compound	symmetry	case	theory	remark	density of states within about 0.4 eV of the Fermi level [states/eV per atom]
orthorhombic Nb<sub>2</sub>TaHf<sub>2</sub>N<sub>5</sub>	Imm2	-	GGA-PBE	-	0.375
cubic Si<sub>4</sub>GeC<sub>3</sub>	P-43m	point defect P<sub>Ge</sub>, site fraction 1/4	vdW-DF2	-	0.043
rhombohedral Sn<sub>4</sub>As<sub>3</sub>	R-3m	point defect Ga<sub>Sn</sub> (3-fold site), site fraction 1/16	GGA-PBE	doubtful: the average over energy may be far from the value at the Fermi level itself, and can even change the other way	0.370
orthorhombic HfTeHF	Pmmm	-	BLYP	-	0.194